DFT results

defect chalcopyrite cadmium indium selenide by r²SCAN+rVV10 => volume per atom 28.6 Å³/atom
BaHgCd2ZnTe5 (P212121) by r²SCAN+rVV10 => volume per atom 33.7 Å³/atom
ScInTe$_2$ (R$\bar{3}$m) by r²SCAN+rVV10 => D$_{calc}$ 5.72 g/cm^3, energy above the convex hull of competing phases 21 meV per atom, cohesion energy 3.96 eV atom⁻¹, density of states at the Fermi energy 0.13 per eV per atom
chalcopyrite CdGeP2 (I-42d) by r2SCAN => E$_b$ (hydrogenic donor) 8.3 meV, effective Bohr radius of a hydrogenic donor 65.5 Å, static dielectric constant for point-charge screening 13.2
YAlC(0 1 0) (Cmcm), slab: large by r2SCAN => H adsorption energy (r2SCAN) -0.98 eV
TlO(OH) (P21/c) by r²SCAN+rVV10 => ΔH$_f$ -0.94 eV atom⁻¹
hexagonal PrRh4Hg2B2 (P6/mmm) by r2SCAN => ΔH$_f$ -0.54 eV atom⁻¹
copper metaphosphate (CuP$_2$O$_6$) (P2/c) by r²SCAN+U+rVV10 => D$_{calc}$ 3.44 g/cm^3, energy above the convex hull of competing phases 40 meV per atom
Cd$_2$Zn$_2$PSeSBr (Pc) by r2SCAN => net magnetization 0.00 Bohr magnetons per atom
Mg$_{22}$Ti$_6$O$_{27}$ (P$\bar{1}$) by HSE06 => computed direct gap E$_g$^dir 1.16 eV
LiZn$_3$InS$_5$(1 3 0) (I$\bar{4}$) by r²SCAN+rVV10 => E$_{surf}$ 0.71 J/m2
LiSi3CN3 (Cmc21) by a calculation of effective masses (r²SCAN on HSE06's structure, without spin-orbit coupling) => electron DOS mass 0.78 m₀, m*$_{DOS}$,h 7.46 m₀, ⟨m$_h$*⟩ 2.81 m₀, smallest splitting between the lowest and next conduction bands near the conduction band minimum 0.31 eV, m*$_e$ along the lightest axis 0.38 m₀, electron effective mass in the heaviest direction 0.62 m₀